Calculated properties

Compound & Symmetry & Method & Result & measured \\
\hline
holmium aluminate (HoAlO3) & Pnma & HSE06 hybrid DFT & density 7.94 g/cm³; energy above competing phases 4 meV/atom & - \\
VIr2 & P4/mmm & r2SCAN meta-GGA & density 17.49 g/cm³; energy above competing phases 38 meV/atom; cohesive energy 6.84 eV/atom; states at Fermi level 0.54 per eV per atom & - \\
YIn3S6 & R3 & r2SCAN meta-GGA & density 4.49 g/cm³; energy above competing phases 47 meV/atom; cohesive energy 4.03 eV/atom & YIn3S6 (orthorhombic, Pbam): density = 4.38 g/cm³ (directly measured density) \\
La5Ge3 & P63/mcm & DFT (PBEsol) & density 6.50 g/cm³; energy above competing phases 44 meV/atom; states at Fermi level 1.36 per eV per atom & - \\
face-centered cubic lead & - & r²SCAN+rVV10 & density 11.30 g/cm³; energy above competing phases -1 meV/atom; cohesive energy 3.10 eV/atom; states at Fermi level 0.48 per eV per atom & density = 11.35 g/cm³ (rolled), cohesive energy = 195.2 kJ/mol (enthalpy of sublimation) \\
Zr15AlSi16 & C2 & r2SCAN meta-GGA & density 5.46 g/cm³; energy above competing phases 47 meV/atom; cohesive energy 5.98 eV/atom; states at Fermi level 0.25 per eV per atom & - \\
tetragonal copper cadmium germanium selenide & - & r²SCAN+rVV10 & density 5.73 g/cm³; energy above competing phases 3 meV/atom; cohesive energy 3.45 eV/atom & density = 5.45 g/cm³ (α, stannite type) \\
LiCuIn2Te4 & I-4 & r²SCAN+rVV10 & density 5.42 g/cm³; energy above competing phases 6 meV/atom; cohesive energy 3.17 eV/atom & - \\
beta-zirconium nitride bromide & - & r²SCAN+D4 & density 5.41 g/cm³; energy above competing phases -181 meV/atom & - \\
MgZrO3 & R3c & r2SCAN meta-GGA & density 4.74 g/cm³; energy above competing phases 49 meV/atom; cohesive energy 6.56 eV/atom & - \\
Bi3(Se2O5)(SeO3)3F & P21 & r2SCAN meta-GGA & density 5.59 g/cm³; energy above competing phases -5 meV/atom; cohesive energy 3.72 eV/atom & - \\
SrAg5 & P6/mmm & r2SCAN meta-GGA & density 8.02 g/cm³; energy above competing phases -23 meV/atom; cohesive energy 2.86 eV/atom; states at Fermi level 0.38 per eV per atom & density = 8.16 g/cm³ (hexagonal) \\
Tl2SiSe3 & P-1 & r2SCAN meta-GGA & density 6.21 g/cm³; energy above competing phases -8 meV/atom; cohesive energy 3.31 eV/atom & density = 6.49 g/cm³ (triclinic, X-ray density) \\
strontium selenite (SrSeO3) & Pnma & r2SCAN meta-GGA & density 4.65 g/cm³; energy above competing phases -129 meV/atom; cohesive energy 4.62 eV/atom & - \\
BiInO4 & Cmmm & r²SCAN+rVV10 & density 8.11 g/cm³; energy above competing phases 22 meV/atom; cohesive energy 4.13 eV/atom & - \\
CaTi2O4 & Cmcm & DFT (PBEsol) & density 4.52 g/cm³; energy above competing phases 25 meV/atom; states at Fermi level 0.36 per eV per atom & - \\
HfZrO4 & P21/c & r2SCAN meta-GGA & density 7.92 g/cm³; energy above competing phases 0 meV/atom; cohesive energy 7.67 eV/atom & - \\
HoAl2Si2 & P-3m1 & r2SCAN meta-GGA & density 4.63 g/cm³; energy above competing phases -5 meV/atom; states at Fermi level 0.30 per eV per atom & - \\
AlGePo & R-3m & r²SCAN+D4 & density 5.73 g/cm³; energy above competing phases -14 meV/atom & - \\
marcasite-type ruthenium diantimonide & - & r2SCAN meta-GGA & density 8.87 g/cm³; energy above competing phases -139 meV/atom; cohesive energy 4.08 eV/atom & density = 9.063 g/cm³ (loellingite, 298 K) \\
chalcopyrite silver gallium telluride & - & r2SCAN meta-GGA & density 5.85 g/cm³; energy above competing phases -40 meV/atom; cohesive energy 2.90 eV/atom & density = 6.05 g/cm³ (chalcopyrite, X-ray), cohesive energy = 2.81 eV per atom (mass spectrometry) \\
SrPd2Ga5 & Immm & r2SCAN meta-GGA & density 7.18 g/cm³; energy above competing phases 37 meV/atom; cohesive energy 3.59 eV/atom; states at Fermi level 0.27 per eV per atom & - \\
AgScSe2 & P-3m1 & r²SCAN+rVV10 & density 6.02 g/cm³; energy above competing phases -4 meV/atom; cohesive energy 4.48 eV/atom & AgScSe2 (orthorhombic, AgErSe2 type, P212121): density = 5.33 g/cm³ (X-ray density) \\
SrCu2GeS4 & P3221 & r2SCAN meta-GGA & density 4.17 g/cm³; energy above competing phases -9 meV/atom; cohesive energy 4.10 eV/atom & SrCu2GeS4 (trigonal): density = 4 g/cm³ (experimental density) \\
Zr6FeAl2 & P-62m & DFT (PBEsol) & density 6.22 g/cm³; energy above competing phases 11 meV/atom; states at Fermi level 1.21 per eV per atom & - \\
RbAuI3 & C2/m & r²SCAN+rVV10 & density 5.54 g/cm³; energy above competing phases -10 meV/atom; cohesive energy 2.55 eV/atom & - \\
chalcopyrite copper gallium telluride & - & r²SCAN+rVV10 & density 6.00 g/cm³; energy above competing phases -33 meV/atom; cohesive energy 3.36 eV/atom & density = 5.99 g/cm³ (chalcopyrite), cohesive energy = 3.239 eV per atom (heat of atomization) \\
Sc3Co2Si3 & Cmcm & r2SCAN meta-GGA & density 4.49 g/cm³; energy above competing phases 5 meV/atom; cohesive energy 5.25 eV/atom; states at Fermi level 0.40 per eV per atom & - \\
ferruccite (sodium fluoroborate) & - & r²SCAN+rVV10 & density 2.70 g/cm³; energy above competing phases -201 meV/atom; cohesive energy 5.04 eV/atom & density = 2.5 g/cm³ (ferruccite) \\
BiCuS & Pnma & r2SCAN meta-GGA & density 7.06 g/cm³; energy above competing phases 75 meV/atom; cohesive energy 3.21 eV/atom; states at Fermi level 0.03 per eV per atom & - \\
La2SnO & P4/nmm & r²SCAN+rVV10 & density 6.50 g/cm³; energy above competing phases -10 meV/atom; cohesive energy 5.79 eV/atom; states at Fermi level 0.27 per eV per atom & - \\
C14 TiMn2 & - & r2SCAN meta-GGA & density 6.16 g/cm³; energy above competing phases -41 meV/atom; cohesive energy 3.85 eV/atom; states at Fermi level 0.56 per eV per atom & - \\